First-principles data

According to r2SCAN meta-GGA, K2LiN3H6 [P42/m, #84] has a distance to the convex hull of 2 meV per atom, a cohesive energy of 3.12 eV atom⁻¹ and a ρ_calc of 1.62 g/cm3.
According to r2SCAN+rVV10, Hg3BeTe4 (mercury beryllium telluride) [P-43m, #215] has a specific heat capacity at room temperature of 0.170 J/(g K).